1. RhSi deposited on H-terminated diamond(110): r2SCAN with HSE06 band edges (remark: this method failed its lab check) n-type Schottky barrier height 4.91 eV, p-type Schottky barrier height 0.39 eV